Computed values

We ran HSE06 on r2SCAN geometries on an O atom (bonded to 2 In and 1 Ga; 2.96 Å from the defect) at an O vacancy holding one H (charge +1; as H on metal; the missing O was bonded to 3 In and 1 Ga; nearest metals In at 2.0 Å, Ga at 2.0 Å, In at 2.7 Å, In at 3.3 Å and Ga at 3.6 Å) in amorphous indium gallium zinc oxide with an atomic ratio of In:Ga:Zn = 2:1:1 (remark: such values missed their lab check; a learned potential made the glass) and found that its ¹⁷O quadrupole coupling constant (C_Q) is 4.69 MHz.
We ran LAK on r2SCAN geometries on an O atom (bonded to 4 Zn; 2.95 Å from the defect) at an O vacancy holding one H (charge -1; as H on metal; the missing O was bonded to 2 In and 2 Zn; nearest metals In at 1.6 Å, In at 1.9 Å, In at 2.5 Å, Zn at 2.5 Å and Zn at 2.8 Å) in amorphous indium gallium zinc oxide with an atomic ratio of In:Ga:Zn = 5:1:6 (remark: such values missed their lab check; a learned potential made the glass; it may ionize in a larger cell; metals trap two of the electrons, and in HSE06 such forms are almost never as stable as charge +1; includes a lasting rearrangement of the glass) and found that its ¹⁷O quadrupole coupling constant (C_Q) is -3.65 MHz.
When an O atom (bonded to 3 In at 2.02 to 2.39 Å) in amorphous In-Ga oxide (In:Ga = 2:1) (defect-free, quenched sample 1) is calculated with HSE06 on r2SCAN geometries (remark: such values missed their lab check; a learned potential made the glass), the ¹⁷O quadrupole coupling constant (C_Q) is 5.81 MHz.
When an O atom (neighbours Zn at 1.97 Å (which has 4 O), In at 2.16 Å (7 O), In at 2.18 Å (5 O), In at 2.21 Å (5 O); 2.51 Å from the defect) at interstitial H (charge -1; as H on metal; nearest metals In at 1.9 Å, In at 1.9 Å, In at 3.0 Å, In at 3.1 Å and In at 3.4 Å) in amorphous In-Zn oxide (In:Zn = 2:1) is calculated with r2SCAN meta-GGA (remark: such values missed their lab check; a learned potential made the glass; the structure isn't a minimum in HSE06; usually not the lowest form at this charge), the ¹⁷O quadrupole coupling constant (C_Q) is 1.40 MHz and the quadrupolar asymmetry is 0.40.
We ran LAK on r2SCAN geometries on an O atom (bonded to 1 In, 1 Ga and 1 Zn at 1.85 to 2.17 Å) in amorphous InGaZnO4 with a low mass density of 5.24 g cm⁻³ (defect-free, quenched sample 8) (remark: such values missed their lab check; a learned potential made the glass) and found that its ¹⁷O quadrupole coupling constant (C_Q) is 4.16 MHz.
When an O atom (bonded to 2 Ga and 1 Zn; to 1 Ga and 2 Zn without the defect; 2.28 Å from the defect) at an O vacancy (charge +2; the missing O was bonded to 2 Ga and 2 Zn; nearest metals Ga at 2.1 Å, Zn at 2.4 Å, Zn at 2.8 Å, Ga at 3.0 Å and Zn at 3.4 Å) in a-Ga-Zn-O (cation ratio Ga:Zn = 1:2) is calculated with r2SCAN meta-GGA (remark: such values missed their lab check; a learned potential made the glass; includes a lasting rearrangement of the glass; the sign means little, as η is near 1), the ¹⁷O quadrupole coupling constant (C_Q) is -5.10 MHz and the quadrupolar asymmetry is 0.95.
When an O atom (bonded to 4 In at 2.12 to 2.31 Å) in amorphous In-Ga-Zn oxide (In:Ga:Zn = 3:1:1) (defect-free, quenched sample 3) is calculated with r2SCAN meta-GGA (remark: such values missed their lab check; a learned potential made the glass), the ¹⁷O quadrupole coupling constant (C_Q) is 5.68 MHz and the quadrupolar asymmetry is 0.26.
We ran HSE06 on r2SCAN geometries on an O atom (bonded to 1 In, 1 Ga and 2 Zn; 2.37 Å from the defect) at an O vacancy (charge 0; the missing O was bonded to 3 In and 1 Zn; nearest metals Zn at 1.6 Å, In at 1.9 Å, In at 2.5 Å, In at 2.9 Å and In at 3.1 Å) in amorphous indium gallium zinc oxide with an atomic ratio of In:Ga:Zn = 3:1:2 (remark: such values missed their lab check; a learned potential made the glass; it may ionize in a larger cell) and found that its ¹⁷O quadrupole coupling constant (C_Q) is 2.67 MHz.
We ran r2SCAN meta-GGA on an O atom (bonded to 1 In and 2 Zn at 1.89 to 2.05 Å) in amorphous In-Ga-Zn oxide (In:Ga:Zn = 1:3:6) (defect-free, quenched sample 4) (remark: such values missed their lab check; a learned potential made the glass; the sign means little, as η is near 1) and found that its ¹⁷O quadrupole coupling constant (C_Q) is -3.72 MHz and its quadrupolar asymmetry is 1.
When an O atom (bonded to 2 In and 1 Ga; 3.85 Å from the defect) at interstitial H (charge +1; as a hydroxyl; nearest metals In at 2.4 Å, In at 2.8 Å, In at 2.8 Å, In at 2.9 Å and Ga at 3.0 Å) in amorphous indium gallium zinc oxide with an atomic ratio of In:Ga:Zn = 4:1:1 is calculated with LAK on r2SCAN geometries (remark: such values missed their lab check; a learned potential made the glass), the ¹⁷O quadrupole coupling constant (C_Q) is 5.53 MHz.
When an O atom (neighbours Ga at 1.87 Å (which has 4 O), Zn at 1.96 Å (4 O), Zn at 1.99 Å (4 O), Zn at 2.12 Å (4 O); 3.94 Å from the defect) at an O vacancy (charge +2; the missing O was bonded to 2 In and 2 Zn; nearest metals In at 2.0 Å, Zn at 2.4 Å, In at 2.5 Å, Zn at 3.2 Å and Zn at 3.3 Å) in amorphous indium gallium zinc oxide with an atomic ratio of In:Ga:Zn = 1:1:2 is calculated with HSE06 on r2SCAN geometries (remark: such values missed their lab check; a learned potential made the glass; includes a lasting rearrangement of the glass), the ¹⁷O quadrupole coupling constant (C_Q) is -2.90 MHz and the quadrupolar asymmetry is 0.62.
We ran LAK on r2SCAN geometries on an O atom (bonded to 1 In, 1 Ga and 1 Zn; 3.00 Å from the defect) at an O vacancy holding one H (charge +1; as H on metal; the missing O was bonded to 2 Ga and 1 Zn; nearest metals Ga at 2.0 Å, Ga at 2.0 Å, Zn at 2.9 Å, Ga at 3.2 Å and Ga at 3.3 Å) in amorphous indium gallium zinc oxide with an atomic ratio of In:Ga:Zn = 1:3:2 (remark: such values missed their lab check; a learned potential made the glass) and found that its ¹⁷O quadrupole coupling constant (C_Q) is 4.65 MHz.
When an O atom (neighbours Ga at 1.87 Å (which has 4 O), In at 2.09 Å (5 O), In at 2.10 Å (4 O); 2.35 Å from the defect) at an O vacancy (charge 0; the missing O was bonded to 3 In; nearest metals In at 1.7 Å, In at 2.1 Å, In at 2.1 Å, In at 3.1 Å and In at 3.6 Å) in amorphous indium gallium zinc oxide with an atomic ratio of In:Ga:Zn = 10:1:1 is calculated with HSE06 on r2SCAN geometries (remark: such values missed their lab check; a learned potential made the glass), the ¹⁷O quadrupole coupling constant (C_Q) is 4.55 MHz and the quadrupolar asymmetry is 0.12.
When an O atom (bonded to 1 In, 2 Ga and 1 Zn; 3.45 Å from the defect) at interstitial H (charge +1; as a hydroxyl; nearest metals Ga at 2.4 Å, Zn at 2.8 Å, In at 2.8 Å, In at 3.4 Å and In at 3.5 Å) in amorphous indium gallium zinc oxide with an atomic ratio of In:Ga:Zn = 2:3:1 is calculated with r2SCAN meta-GGA (remark: such values missed their lab check; a learned potential made the glass), the ¹⁷O quadrupole coupling constant (C_Q) is -2.22 MHz and the quadrupolar asymmetry is 0.84.
When an O atom (bonded to 2 In and 1 Ga; 3.36 Å from the defect) at interstitial H (charge +1; as a hydroxyl; nearest metals Ga at 2.2 Å, Ga at 2.5 Å, Ga at 2.7 Å, In at 2.8 Å and Ga at 3.3 Å) in amorphous indium gallium zinc oxide with an atomic ratio of In:Ga:Zn = 2:2:1 is calculated with r2SCAN meta-GGA (remark: such values missed their lab check; a learned potential made the glass), the ¹⁷O quadrupole coupling constant (C_Q) is 5.40 MHz and the quadrupolar asymmetry is 0.73.
We ran HSE06 on r2SCAN geometries on an O atom (bonded to 1 In and 3 Zn; 3.66 Å from the defect) at an O vacancy holding one H (charge +1; as H on metal; the missing O was bonded to 1 Ga and 2 Zn; nearest metals Zn at 1.9 Å, Ga at 1.9 Å, Zn at 2.3 Å, Zn at 3.5 Å and In at 3.6 Å) in amorphous indium gallium zinc oxide with an atomic ratio of In:Ga:Zn = 1:1:4 (remark: such values missed their lab check; a learned potential made the glass; the sign means little, as η is near 1) and found that its ¹⁷O quadrupole coupling constant (C_Q) is -2.57 MHz.
We ran HSE06 on r2SCAN geometries on an O atom (neighbours In at 2.10 Å (which has 5 O), In at 2.22 Å (6 O), In at 2.30 Å (5 O), In at 2.35 Å (6 O); 2.99 Å from the defect) at an O vacancy holding one H (charge +1; as H on metal; the missing O was bonded to 2 In and 1 Ga; nearest metals In at 1.8 Å, In at 2.0 Å, Ga at 2.8 Å, In at 3.6 Å and Ga at 3.7 Å) in amorphous In-Ga oxide (In:Ga = 1:1) (remark: such values missed their lab check; a learned potential made the glass; includes a lasting rearrangement of the glass) and found that its ¹⁷O quadrupole coupling constant (C_Q) is 1.84 MHz and its quadrupolar asymmetry is 0.69.
When an O atom (bonded to 1 In and 2 Ga; 2.80 Å from the defect) at interstitial H (charge -1; as H on metal; nearest metals Ga at 1.5 Å, Ga at 2.5 Å, In at 2.5 Å, Ga at 3.0 Å and Ga at 3.2 Å) in a-In-Ga-O (cation ratio In:Ga = 1:5) is calculated with r2SCAN meta-GGA (remark: such values missed their lab check; a learned potential made the glass; usually not the lowest form at this charge; includes a lasting rearrangement of the glass), the ¹⁷O quadrupole coupling constant (C_Q) is 6.34 MHz and the quadrupolar asymmetry is 0.17.
We ran HSE06 on r2SCAN geometries on an O atom (bonded to 4 In; 3.17 Å from the defect) (the higher in coupling of 2 such) at an O vacancy (charge +2; the missing O was bonded to 3 In; nearest metals In at 2.2 Å, In at 2.4 Å, In at 2.6 Å, In at 3.2 Å and In at 3.6 Å) in a-In2O3 (remark: such values missed their lab check; a learned potential made the glass) and found that its ¹⁷O quadrupole coupling constant (C_Q) is -1.93 MHz.
When an O atom (bonded to 3 In and 1 Zn at 2.03 to 2.27 Å) in amorphous indium gallium zinc oxide with an atomic ratio of In:Ga:Zn = 2:1:2 (defect-free, quenched sample 4) is calculated with r2SCAN meta-GGA (remark: such values missed their lab check; a learned potential made the glass), the ¹⁷O quadrupole coupling constant (C_Q) is -3.11 MHz and the quadrupolar asymmetry is 0.25.
We ran LAK on r2SCAN geometries on an O atom (bonded to 4 In; 2.89 Å from the defect) at an O vacancy holding two H (charge 0; as two H on metals; the missing O was bonded to 4 In and 1 Zn; nearest metals Zn at 1.7 Å, In at 2.4 Å, In at 2.6 Å, In at 2.7 Å and In at 2.7 Å) in a-In-Zn-O (cation ratio In:Zn = 5:1) (remark: such values missed their lab check; a learned potential made the glass) and found that its ¹⁷O quadrupole coupling constant (C_Q) is 1.52 MHz.
When an O atom (bonded to 3 Ga; 2.83 Å from the defect) at an O vacancy holding one H (charge -1; as H on metal; the missing O was bonded to 1 In and 2 Ga; nearest metals Ga at 1.7 Å, In at 1.8 Å, Ga at 2.3 Å, Ga at 3.2 Å and Ga at 3.3 Å) in amorphous indium gallium zinc oxide with an atomic ratio of In:Ga:Zn = 1:4:1 is calculated with r2SCAN meta-GGA (remark: such values missed their lab check; a learned potential made the glass; metals trap two of the electrons, and in HSE06 such forms are almost never as stable as charge +1), the ¹⁷O quadrupole coupling constant (C_Q) is 5.07 MHz and the quadrupolar asymmetry is 0.66.
When an O atom (bonded to 3 In and 1 Zn; to 2 In and 2 Zn without the defect; 2.35 Å from the defect) at an O vacancy (charge +2; the missing O was bonded to 4 In; nearest metals In at 2.4 Å, In at 2.4 Å, In at 2.5 Å, In at 2.7 Å and Zn at 3.0 Å) in a-In-Zn-O (cation ratio In:Zn = 1:2) is calculated with r2SCAN meta-GGA (remark: such values missed their lab check; a learned potential made the glass; the structure isn't a minimum in HSE06; the sign means little, as η is near 1), the ¹⁷O quadrupole coupling constant (C_Q) is 3.41 MHz and the quadrupolar asymmetry is 0.97.
We ran LAK on r2SCAN geometries on an O atom (bonded to 4 In at 2.12 to 2.50 Å) in amorphous In-Ga oxide (In:Ga = 3:1) (defect-free, quenched sample 3) (remark: such values missed their lab check; a learned potential made the glass) and found that its ¹⁷O quadrupole coupling constant (C_Q) is 2.81 MHz.